First-principles data

trigonal InZrS2 [P3m1] was studied in r2SCAN+rVV10, where its In 5s orbital occupancy per atom equals 1.5, its In 5s-band center vs. EF (occupied states) equals -4.28 eV, its In 5p orbital occupancy per atom equals 1.3, its Zr 4d orbital occupancy per atom equals 2.8, its S 3p orbital occupancy per atom equals 4.6 and its S 3p-band center vs. EF (occupied states) equals -4.06 eV.